First-principles data

Crystal  System  Method  Remark  log10(A / s⁻¹) for the reaction from the adsorbed state at 400 °C  log k (base 10, k in s⁻¹) for the surface reaction from the adsorbed state at 400 °C
a-SiO2 (4.1 OH/nm²)  reaction [C2F3O2]* + MoO2Cl2 → Cl* + [C2F3O2]MoO2Cl at a full inhibitor layer of CF3COOH (bound by CF3COOH + OH* → C2O2F3* + H2O; 3.4 per nm²), less one molecule per cell,, 10 Pa gas pressure, 1.45 nm² cell  transition-state theory on r2SCAN+rVV10  not checked against measurements; an unconfirmed saddle; one patch of a glass that a learned potential made; the slab has a lower form; with estimated vibrations  11.5  0.6